First-principles data

| compound | space group | case | functional | remark | result |
|---|---|---|---|---|---|
| Lu$_{2}$BiO$_{2}$ | - | (101)-oriented slab, roughly 7 angstroms thick, using the ordered phase's crystallographic axes | HSE12+SOC | - | DOS within ~0.2 eV of E$_{F}$ 0.188 states/eV per atom |
| Rb3TaSe2Po2 | Fmm2 | (110) surface, 17.0 Å film | hybrid DFT (HSE06) | - | computed band gap 2.23 eV |
| tungsten digermanide(101) slab | I4/mmm, tetragonal | 6.1 Å thin film | hybrid DFT (HSE06) | doubtful: it includes the strain energy of another functional's geometry | surface energy σ 1.87 J/m^2 |
| HfNb2Te6 | C2/m | - | rVV10 | - | frequency of the lowest Γ-point optical mode (negative values denote imaginary frequencies) 47.46 cm^-1 |